Computed values

1. B1 C1 Ge1 P1 Ti4 (P3m1, No. 156), 1 + 1 superlattice: r²SCAN DOS within ~0.4 eV of EF 0.444 states/eV per atom
2. SrLiCuO2 (P-4m2), 2 + 2 superlattice: GGA-PBEsol V/N 13.9 Å³ per atom